Computed values

Task: estimate the r2SCAN+rVV10 result for the etch step Br2(g) → Br (held as an anion, near the surface but with no covalent bond to it) + Br (on a further Si and its neighbour Si), with the surface's Si-Si parted (the first reaction of Br2 near the Si-Si chain bond of (*Si)(*SiH)2SiBr) on Si(110), with one H on each top Si atom (1.25 nm² cell).
Answer: scissile Br–Br bond length in the transition-state geometry 2.59 Å